Computed values

Calculations on HCOOH adsorbed on the (110) face of molybdenum already covered with 2.3 cyclopentadienyl ligands per square nanometer (lateral cell area: 1.75 nm²) with r2SCAN+rVV10//rev-vdW-DF2 (remark: the same calculation in rev-vdW-DF2 missed its lab check on clean surfaces; the clean surface's cell may differ in width) yield a change in E_ads with respect to the pristine surface (positive = less strongly bound) of 0.05 eV.

Calculations on Ru(CH2C(CH)CH2)(CO)3 adsorbed on Ru(0001) precovered with 12.6 O per nm² (1.59 nm² cell) with rev-vdW-DF2 (remark: this method missed its lab check on clean surfaces; a ligand is bound by another atom than usual) yield a change in E_ads with respect to the pristine surface (positive = less strongly bound) of 4.30 eV.